Simulation summary

r2SCAN+U predicts that hexagonal BeTi2O3 (P-62m, #189) has a density of 4.33 g/cm³ and an energy above competing phases of 218 meV/atom.

r2SCAN+U gives tetragonal TlCuO (I4_1/a, #88) a calculated band gap of 0.91 eV.